{"compound": "CH3C(O)CHCCH(a) → CH3CCHCCH(a) + O(a) on the Mo(321) facet", "method": "harmonic transition-state theory on optB88-vdW//rev-vdW-DF2", "remark": "the same calculation in rev-vdW-DF2 missed its lab check on barriers", "lg(k_fwd/s⁻¹) at 200 °C": 9.4, "lg(k_fwd/s⁻¹) at 300 °C": 10.0, "lg(k_fwd/s⁻¹) at 400 °C": 10.4, "lg(k_rev/s⁻¹) at 300 °C, site-normalised, unit coverages": -3.1}
{"compound": "the reaction Ru(tmm)(CO)3* → Ru(tmm)(CO)2* + CO* on Ru(0001) precovered with 7.5 NH per nm²", "system": "1.59 nm² cell, tmm: trimethylenemethane", "method": "harmonic transition-state theory on RPBE//rev-vdW-DF2", "remark": "the barrier may be too high, as the path starts above the reactants' lowest state; an earlier saddle may be higher; may be too fast, as any rise to the separated fragments isn't counted; the reactant is unbound in this method, so this means little", "lg(k_fwd/s⁻¹) at 200 °C": 7.6, "lg(k_fwd/s⁻¹) at 300 °C": 8.7, "lg(k_fwd/s⁻¹) at 400 °C": 9.4}